Simulation summary

* Cs4Au7Sn2 (space group R-3m): r2SCAN meta-GGA permittivity at 633 nm (ε1) 4.6, permittivity at 633 nm (ε2) 6.9
* La4Ag3Sn (space group I4/mmm): r2SCAN meta-GGA permittivity at 633 nm (ε1) -5.2, permittivity at 633 nm (ε2) 15
* BaAu2GaAl (space group I-4m2): r2SCAN meta-GGA permittivity at 633 nm (ε1) -10, permittivity at 633 nm (ε2) 26
* Y4As3S (space group I4/mmm): r2SCAN meta-GGA permittivity at 633 nm (ε1) 8.0, permittivity at 633 nm (ε2) 5.0